Relaxed structures from a DFT study of these cases:
- rock-salt SrO with 2 Be for Sr in 16 formula units; one quasi-random cell, stress-free
- wurtzite SrO with 2 Be for Sr in 16 formula units; one quasi-random cell, stress-free
- wurtzite BeO; stress-free

They can include metastable forms, forms that only their symmetry keeps from distorting, and reference structures, such as a clean host or a free molecule. Many lattices were held, and may come from another functional. Learned potentials proposed many of the starting structures, and made any amorphous part.

A crystal, started in the rock salt structure (BeSr7O8), loosely relaxed in PBEsol with the lattice free:
{"group": "Cm", "cell": {"a": 10.168, "b": 14.006, "c": 8.719, "beta": 123.33}, "sites": [["Be", "2a", 0.1184, 0.5, 0.8729], ["Be", "2a", 0.3722, 0.5, 0.3703], ["O", "2a", 0.2168, 0, 0.7407], ["O", "2a", 0.2198, 0.5, 0.7729], ["O", "2a", 0.465, 0, 0.2421], ["O", "2a", 0.4691, 0.5, 0.2706], ["O", "4b", 0.1019, 0.3971, 0.9412], ["O", "4b", 0.1098, 0.1297, 0.986], ["O", "4b", 0.2489, 0.2523, 0.7444], ["O", "4b", 0.3519, 0.143, 0.4584], ["O", "4b", 0.3624, 0.4017, 0.4598], ["O", "4b", 0.4975, 0.2455, 0.2412], ["Sr", "2a", 0.2415, 0, 0.2505], ["Sr", "2a", 0.4924, 0.5, 0.7529], ["Sr", "4b", 0.1073, 0.3808, 0.4861], ["Sr", "4b", 0.1371, 0.1267, 0.5058], ["Sr", "4b", 0.2425, 0.2637, 0.2323], ["Sr", "4b", 0.3745, 0.3713, 0.0033], ["Sr", "4b", 0.3769, 0.1158, 0.9902], ["Sr", "4b", 0.4968, 0.2414, 0.7378]]}

A crystal, started in the rock salt structure (BeSr7O8), loosely relaxed in PBEsol with the lattice free:
{"group": "Cm", "cell": {"a": 10.205, "b": 13.992, "c": 8.886, "beta": 125.03}, "sites": [["Be", "2a", 0.3748, 0, 0.8752], ["Be", "2a", 0.4959, 0, 0.3708], ["O", "2a", 0.2846, 0.5, 0.2441], ["O", "2a", 0.303, 0, 0.2737], ["O", "2a", 0.4698, 0, 0.7726], ["O", "2a", 0.4755, 0.5, 0.7452], ["O", "4b", 0.0091, 0.2467, 0.7467], ["O", "4b", 0.09, 0.4017, 0.4634], ["O", "4b", 0.1069, 0.1438, 0.4596], ["O", "4b", 0.2468, 0.2484, 0.2438], ["O", "4b", 0.3626, 0.1032, 0.9455], ["O", "4b", 0.3768, 0.3698, 0.9866], ["Sr", "2a", 0.0162, 0, 0.2524], ["Sr", "2a", 0.2526, 0.5, 0.7543], ["Sr", "4b", 0.1354, 0.1186, 0.9888], ["Sr", "4b", 0.1394, 0.3743, 0.0077], ["Sr", "4b", 0.252, 0.2418, 0.7404], ["Sr", "4b", 0.366, 0.1285, 0.5058], ["Sr", "4b", 0.3829, 0.3813, 0.4917], ["Sr", "4b", 0.4953, 0.2346, 0.2338]]}

A crystal, started in the rock salt structure (BeSr7O8), relaxed in PBEsol with the lattice free:
{"group": "P-1", "cell": {"a": 8.586, "b": 8.732, "c": 8.809, "alpha": 109.2, "beta": 108.31, "gamma": 108.25}, "sites": [["Be", "2i", 0.3558, 0.4936, 0.2245], ["O", "2i", 0.0076, 0.877, 0.1337], ["O", "2i", 0.0121, 0.3851, 0.6257], ["O", "2i", 0.2233, 0.0921, 0.6175], ["O", "2i", 0.2524, 0.4041, 0.3178], ["O", "2i", 0.2549, 0.8725, 0.8761], ["O", "2i", 0.2687, 0.5965, 0.1289], ["O", "2i", 0.4742, 0.4071, 0.15], ["O", "2i", 0.4908, 0.0946, 0.3462], ["Sr", "2i", 0.012, 0.1336, 0.3769], ["Sr", "2i", 0.0299, 0.6314, 0.8915], ["Sr", "2i", 0.2477, 0.118, 0.1269], ["Sr", "2i", 0.2485, 0.3586, 0.8445], ["Sr", "2i", 0.2614, 0.8774, 0.3864], ["Sr", "2i", 0.2718, 0.6169, 0.6007], ["Sr", "2i", 0.4868, 0.1266, 0.8706]]}

A crystal, started in the rock salt structure (BeSr7O8), relaxed in r2SCAN+rVV10 with the lattice free:
{"group": "P-1", "cell": {"a": 8.594, "b": 8.75, "c": 8.83, "alpha": 109.21, "beta": 108.25, "gamma": 108.2}, "sites": [["Be", "2i", 0.3568, 0.4936, 0.2253], ["O", "2i", 0.0066, 0.8756, 0.1326], ["O", "2i", 0.0119, 0.3852, 0.6256], ["O", "2i", 0.2233, 0.0921, 0.6171], ["O", "2i", 0.2538, 0.4045, 0.318], ["O", "2i", 0.2549, 0.8711, 0.8753], ["O", "2i", 0.2704, 0.5968, 0.1307], ["O", "2i", 0.4745, 0.4075, 0.1504], ["O", "2i", 0.4898, 0.0944, 0.3459], ["Sr", "2i", 0.0141, 0.1351, 0.3775], ["Sr", "2i", 0.0299, 0.6308, 0.8916], ["Sr", "2i", 0.2476, 0.1172, 0.1265], ["Sr", "2i", 0.2485, 0.3584, 0.8443], ["Sr", "2i", 0.2617, 0.876, 0.3864], ["Sr", "2i", 0.2727, 0.6172, 0.6016], ["Sr", "2i", 0.4867, 0.1279, 0.871]]}

A crystal, started in the rock salt structure (BeSr7O8), relaxed in LDA with the lattice free:
{"group": "P-1", "cell": {"a": 8.481, "b": 8.632, "c": 8.703, "alpha": 109.22, "beta": 108.28, "gamma": 108.27}, "sites": [["Be", "2i", 0.3575, 0.4945, 0.2267], ["O", "2i", 0.0061, 0.8756, 0.1326], ["O", "2i", 0.0117, 0.3856, 0.6259], ["O", "2i", 0.2227, 0.0911, 0.617], ["O", "2i", 0.2525, 0.4035, 0.3189], ["O", "2i", 0.2546, 0.8716, 0.8749], ["O", "2i", 0.2696, 0.5972, 0.1304], ["O", "2i", 0.4752, 0.4071, 0.1504], ["O", "2i", 0.49, 0.0937, 0.3453], ["Sr", "2i", 0.0145, 0.1356, 0.3773], ["Sr", "2i", 0.0301, 0.6311, 0.8922], ["Sr", "2i", 0.2476, 0.1174, 0.1265], ["Sr", "2i", 0.2485, 0.3584, 0.8447], ["Sr", "2i", 0.2613, 0.8756, 0.3861], ["Sr", "2i", 0.2717, 0.6177, 0.6022], ["Sr", "2i", 0.4868, 0.1285, 0.8718]]}

A crystal, started in the wurtzite structure (BeSr7O8), relaxed in PBEsol with the lattice free:
{"group": "P-1", "cell": {"a": 8.359, "b": 8.766, "c": 8.786, "alpha": 70.65, "beta": 85.59, "gamma": 81.75}, "sites": [["Be", "2i", 0.415, 0.3542, 0.2657], ["O", "2i", 0.0153, 0.7946, 0.5441], ["O", "2i", 0.0177, 0.7098, 0.9642], ["O", "2i", 0.2228, 0.4395, 0.7057], ["O", "2i", 0.2524, 0.0307, 0.7919], ["O", "2i", 0.2704, 0.9204, 0.2029], ["O", "2i", 0.2869, 0.4976, 0.2872], ["O", "2i", 0.4357, 0.2915, 0.1176], ["O", "2i", 0.4859, 0.2245, 0.4345], ["Sr", "2i", 0, 0.9664, 0.7183], ["Sr", "2i", 0.021, 0.4493, 0.2042], ["Sr", "2i", 0.2175, 0.2771, 0.5498], ["Sr", "2i", 0.2548, 0.209, 0.9561], ["Sr", "2i", 0.2837, 0.6739, 0.4784], ["Sr", "2i", 0.2897, 0.7465, 0.0293], ["Sr", "2i", 0.481, 0.0183, 0.3025]]}

A crystal, started in the wurtzite structure (BeSr7O8), loosely relaxed in r2SCAN+rVV10 with the lattice free:
{"group": "P-1", "cell": {"a": 7.306, "b": 9.267, "c": 9.544, "alpha": 98.35, "beta": 111.49, "gamma": 111.34}, "sites": [["Be", "2i", 0.2172, 0.1394, 0.2739], ["O", "2i", 0.2277, 0.6808, 0.5528], ["O", "2i", 0.236, 0.427, 0.8112], ["O", "2i", 0.2411, 0.9798, 0.3078], ["O", "2i", 0.2581, 0.2822, 0.4178], ["O", "2i", 0.2596, 0.5571, 0.1901], ["O", "2i", 0.2674, 0.1952, 0.1383], ["O", "2i", 0.2712, 0.8063, 0.9516], ["O", "2i", 0.2823, 0.0777, 0.6788], ["Sr", "2i", 0.0025, 0.1713, 0.5599], ["Sr", "2i", 0.0038, 0.5717, 0.7006], ["Sr", "2i", 0.0122, 0.2758, 0.9581], ["Sr", "2i", 0.4581, 0.8086, 0.4185], ["Sr", "2i", 0.4635, 0.5397, 0.6702], ["Sr", "2i", 0.4783, 0.934, 0.8153], ["Sr", "2i", 0.4967, 0.684, 0.0672]]}

A crystal, started in the wurtzite structure (BeSr7O8), loosely relaxed in LDA with the lattice free:
{"group": "P-1", "cell": {"a": 7.195, "b": 9.137, "c": 9.414, "alpha": 98.34, "beta": 111.56, "gamma": 111.28}, "sites": [["Be", "2i", 0.2155, 0.139, 0.2731], ["O", "2i", 0.2272, 0.6808, 0.5535], ["O", "2i", 0.2353, 0.4275, 0.8108], ["O", "2i", 0.2411, 0.9785, 0.3072], ["O", "2i", 0.2582, 0.5577, 0.1888], ["O", "2i", 0.2593, 0.283, 0.4192], ["O", "2i", 0.2673, 0.1965, 0.137], ["O", "2i", 0.2712, 0.8062, 0.951], ["O", "2i", 0.2829, 0.078, 0.6787], ["Sr", "2i", 0.0026, 0.1711, 0.5606], ["Sr", "2i", 0.0033, 0.5718, 0.7], ["Sr", "2i", 0.0113, 0.278, 0.9575], ["Sr", "2i", 0.4579, 0.8084, 0.419], ["Sr", "2i", 0.4636, 0.5395, 0.6706], ["Sr", "2i", 0.4794, 0.934, 0.8155], ["Sr", "2i", 0.4968, 0.684, 0.0668]]}
